Calculated properties

When a surface Zr atom (bonded to 6 O, and to N of the adsorbate; 0.9 Å below the adsorbate-free surface's top heavy atom; one of 2 alike) beside intact adsorbed Sn(NMe2)4 on pristine monoclinic ZrO₂(-111) (areal coverage of 0.75 per square nanometer) is calculated with PBEsol ΔSCF on r²SCAN+rVV10 geometries (remark: its lab check passed, but had no case like this; its calibration, in a metal, may not carry over; less sure, as electrons probably drifted into a level that the hole pulls down; less sure for a transition metal in a compound), the Zr 3d5/2 core-level binding energy (CLBE, from the surface's pre-adsorption vacuum level, aligned to one measured peak) is 186.13 eV.